Simulation summary

Within HSE, LiAlSi2O6 (C2/c) is found to have a computed smallest direct gap of 7.64 eV and a computed electronic band gap E$_g$ with SOC included of 7.54 eV. Within r2SCAN+rVV10, monoclinic AuSbP$_2$F$_{12}$ (P2$_1$/c) is found to have a distance between the nearest phosphorus and fluorine atoms of 1.53 Å, a distance between the nearest antimony and fluorine atoms of 1.89 Å and a distance between the nearest gold and phosphorus atoms of 2.26 Å. monoclinic InZnCl$_3$ (Cc) was studied in r2SCAN + spin-orbit coupling, where its r2SCAN gap with SOC equals 3.76 eV. tetragonal CuCa$_2$LiN$_2$ (P4$_2$/mnm) was studied in r²SCAN, where its pressure coefficient of the band gap dE_g/dP equals -5.8 meV/GPa, its computed dE_g/d ln V equals 0.48 eV, its computed logarithmic volume derivative of the minimum direct bandgap equals 0.48 eV and its hydrostatic bulk modulus equals 81.8 GPa. Within r²SCAN, tetragonal Nb$_8$LiO$_{10}$ (I4$_1$/amd) is found to have a mean ε2 over 800–2500 nm (interband only, no Drude term) of 14. Within r2SCAN + spin-orbit coupling, monoclinic C$_3$H$_4$N$_2$OS (P2$_1$/c) is found to have a magnitude of the valence-band spin splitting of 0.00 meV, a linear-in-k valence-band spin-splitting parameter of 0.00 eV Å, a spin splitting of the conduction band of 0.00 meV and a spin-splitting coefficient α$_{CB}$ of 0.00 eV Å. rhombohedral AlNi$_4$Si$_3$ (R3) was studied in r²SCAN, where its elastic stiffness constant C$_{11}$ equals 315 GPa, its elastic stiffness constant C$_{12}$ equals 148 GPa, its elastic stiffness constant C$_{13}$ equals 147 GPa, its elastic stiffness constant C$_{33}$ equals 283 GPa, its elastic stiffness constant C$_{44}$ equals 70.4 GPa and its elastic stiffness constant C$_{14}$ equals -5.8 GPa. Within r2SCAN+rVV10, rhombohedral ordered RbI$_{0.375}$Br$_{0.125}$Cl$_{0.5}$ (R$\bar{3}$m) is found to have an atomic volume of 40.5 Å^3/atom. Within r²SCAN, LaNiAsN (P4/nmm) is found to have an Im ε$_{inter}$ at ħω = 3 eV of 11 and an Im ε$_{inter}$ at ħω = 5 eV of 7.5. tetragonal ordered Au$_2$Ga$_{0.5}$Al$_{0.5}$ (P4/mmm) was studied in r²SCAN, where its Au 5d electron count per atom (filled states) equals 9.6, its normalized first moment of the occupied Au 5d projected density of states about E$_F$ equals -5.01 eV, its Ga 4s electron count per atom (filled states) equals 1.4, its normalized first moment of the occupied Ga 4s projected density of states about E$_F$ equals -6.29 eV, its Ga 4p electron count per atom (filled states) equals 2.3 and its normalized first moment of the occupied Ga 4p projected density of states about E$_F$ equals -4.43 eV. gamma-selenious anhydride (Pmc2$_1$) was studied in r2SCAN+rVV10, where its CBM effective mass equals 1.00 m_e. monoclinic Fe$_2$Ac$_2$Ge$_2$N (C2/m) was studied in r²SCAN, where its Ge 4s electron count per atom (filled states) equals 1.4, its normalized first moment of the occupied Ge 4s projected density of states about E$_F$ equals -8.70 eV, its Ge 4p electron count per atom (filled states) equals 3.0, its normalized first moment of the occupied Ge 4p projected density of states about E$_F$ equals -2.44 eV, its N 2p electron count per atom (filled states) equals 4.0 and its normalized first moment of the occupied N 2p projected density of states about E$_F$ equals -4.38 eV. monoclinic silicon diphosphate (P2$_1$/c) was studied in r²SCAN, where its DOS effective mass m$_d$* of the conduction band equals 0.50 m_e, its 300 K effective density of conduction-band states N$_C$ equals 8.9e+18 cm^-3, its energy separation to the next conduction band equals 2.17 eV, its effective mass of a hole (m*$_h$) equals 2.5 m_e, its hole DOS effective mass equals 3.6 m_e and its VB effective density of states at 300 K equals 1.7e+20 cm^-3. Within r2SCAN+U, Na5LiMn2(CO3)2(PO4)2 (Pm) is found to have a magnetization M of 0.00 μB per atom. Within r²SCAN, tetragonal Pd$_6$VSc (P4/mmm) is found to have a Sc-3d N(E$_F$) per eV per Sc atom of 0.15, a V-3d N(E$_F$) per eV per V atom of 1.45 and a Pd-4d N(E$_F$) per eV per Pd atom of 0.31. Within r²SCAN, Y2MnB10 (Pbam) is found to have a rigidity modulus of 111 GPa, a modulus of elasticity in tension of 277 GPa, a Poisson coefficient of 0.25, a mass per unit volume of 4.36 g/cc, a hydrostatic bulk modulus of 185 GPa and a universal anisotropy index A^U of 1.0. Within r²SCAN, cubic sodium antimony hexafluoride (Fm$\bar{3}$m) is found to have a Sb 5s electron count per atom (filled states) of 0.6, an occupied Sb 5s band centre relative to the VBM of -6.51 eV, a Sb 5p electron count per atom (filled states) of 0.8, an occupied Sb 5p band centre relative to the VBM of -3.40 eV, a F 2p electron count per atom (filled states) of 5.6 and an occupied F 2p band centre relative to the VBM of -1.22 eV. Within r2SCAN+rVV10, C7H6MnN4O2 (P21/c) is found to have a site-averaged Mn spin moment (incl. induced contributions) of 5 Bohr magnetons. Within r²SCAN, tetragonal AgRh$_2$Y$_3$ (P4/mmm) is found to have a Drude plasma energy ħΩ_p of 4.89 eV, an RMS Fermi velocity of 5.71 ×10⁵ m/s, a ρ$_{0λ}$ product of 12.8 ×10⁻¹⁶ Ω m², a smallest intraband plasma frequency of 4.69 eV, a Drude plasma energy (maximum over directions) of 4.99 eV and a ρ × λ (best axis) of 11.9 ×10⁻¹⁶ Ω m². Within r2SCAN+rVV10, rhombohedral Sn$_2$InLiCl$_6$ (R3) is found to have an EFG V$_{zz}$ (Li) of 0.00 ×10²¹ V/m², an EFG V$_{zz}$ (In) of -0.44 ×10²¹ V/m², an EFG asymmetry (In) of 0.00, an In quadrupolar coupling constant C$_Q$ (absolute value) of 8.29 MHz and a highest In NQR frequency of 1.38 MHz. Within r2SCAN+U, trigonal PuMnCdO$_6$ (P$\bar{3}$1c) is found to have an EFG V$_{zz}$ (O) of -6.79 ×10²¹ V/m², an EFG asymmetry (O) of 0.64, an O quadrupolar coupling constant C$_Q$ (absolute value) of 4.20 MHz and a highest O NQR frequency of 1.18 MHz. monoclinic NHS$_2$O$_4$F$_2$ (P2$_1$) was studied in HSE, where its computed energy gap equals 8.19 eV. Within r2SCAN+U shifted to the HSE06 gap, MnFe3Sn2(PO4)6 (R3) is found to have a long-wavelength refractive index of 1.84, an optical dielectric constant of 3.38, a refractive index at 589 nm of 1.95, a birefringence in the long-wavelength limit of 0.111, a birefringence at 589 nm of 0.073 and a photon energy at which the direct absorption coefficient reaches 1 μm⁻¹ of 1.32 eV. Within r²SCAN, monoclinic Al$_4$Ga$_2$Zn (P2$_1$/m) is found to have a L* (CIELAB colour) of 96, a redness (a*) of 0.00, a b* value of 0.00 and a chroma C* of 0.00.